compound	functional	remark	thermochemical threshold Eth(0 K) [eV]
gas-phase dissociative ionization e⁻ + SiEtCl → SiCl⁺ + C2H5 + 2 e⁻	ωB97M-V//ωB97X-D3(BJ)	not checked against measurements	10.13
dissociative ionization of gaseous AlH(NH2) to AlH⁺ + NH2 + 2e⁻ by electron impact	CCSD(T)//ωB97X-D3(BJ)	not checked against measurements	11.34
the gas-phase ion-pair formation e⁻ + Ga(C5Me5) → Ga⁺ + C5Me5⁻ + e⁻	PBE0-D3(BJ)//ωB97X-D3(BJ)	not checked against measurements	8.13
gas-phase dissociative ionization e⁻ + GaMe(iPr) → GaMe + iPr⁺ + 2 e⁻	PBE0-D3(BJ)//ωB97X-D3(BJ)	not checked against measurements	8.40